{"formula": "ordered In0.5Ga0.5S", "sg": "P-6m2", "case": "cell parameters taken from InGaSe2", "xc": "PBE+D3(BJ)", "remark": "without LO-TO splitting", "highest phonon wavenumber at q = 0 (without LO–TO splitting) [1/cm]": 309}
{"formula": "C3Si", "sg": "P-4m2", "case": "biaxial ε∥ = +1%, (001) plane", "xc": "RPBE", "remark": "without LO-TO splitting", "highest phonon wavenumber at q = 0 (without LO–TO splitting) [1/cm]": 1015}
{"formula": "ordered InGa0.5Al0.5Se3", "sg": "R3", "xc": "MACE-MPA-0 (machine-learned potential)", "remark": "without LO-TO splitting", "highest phonon wavenumber at q = 0 (without LO–TO splitting) [1/cm]": 241}
{"formula": "hafnium germanate", "sg": "Cmmm", "xc": "DFT-PBE", "remark": "without LO-TO splitting", "highest phonon wavenumber at q = 0 (without LO–TO splitting) [1/cm]": 774}